DFT results

crystal  symmetry  case  theory  WF [eV]
intermetallic CoPd₂Ni (110)  Pmmm  8.5 Å slab  LDA  5.41